Simulation summary

According to DFT-PBEsol, SrLi$_{2}$PtPb (space group No. 107) has a lowest optical phonon at the zone centre (negative if imaginary) of 62.34 cm⁻¹.

At the DFT-r2SCAN level, Heusler ZrNi2In (space group Fm-3m) shows a lowest optical phonon at the zone centre (negative if imaginary) of 98.95 cm⁻¹.

According to DFT-HSE06, ordered ZnS$_{0.75}$Se$_{0.25}$ (space group No. 115) has a lowest optical phonon at the zone centre (negative if imaginary) of 68.57 cm⁻¹.

At the DFT-PBEsol level, Rb$_{2}$PdS$_{2}$ (space group No. 71) (uniaxially strained by +1% along [100]) shows a lowest optical phonon at the zone centre (negative if imaginary) of 58.12 cm⁻¹, a mean electronic relative permittivity of 5.778 and a long-wavelength refractive index (mean over directions) of 2.404.

At the DFT-r2SCAN level, Lu$_{10}$CuAu (space group No. 139) (ε = +2.4% along [001], all other strain components zero) shows a lowest optical phonon at the zone centre (negative if imaginary) of 36.22 cm⁻¹.

At the MACE-MPA-0 (machine-learned potential) level, Mg$_{2}$MoPt$_{3}$ (space group No. 123) shows a lowest optical phonon at the zone centre (negative if imaginary) of 60.37 cm⁻¹.

According to DFT-r2SCAN, ZrMo$_{2}$SiC$_{4}$ (space group No. 156) has a lowest optical phonon at the zone centre (negative if imaginary) of 84.97 cm⁻¹.

At the DFT-PBEsol level, Sr$_{2}$AuP (space group No. 225) shows a lowest optical phonon at the zone centre (negative if imaginary) of 74.06 cm⁻¹ and a birefringence (extraordinary less ordinary index) of 0.000.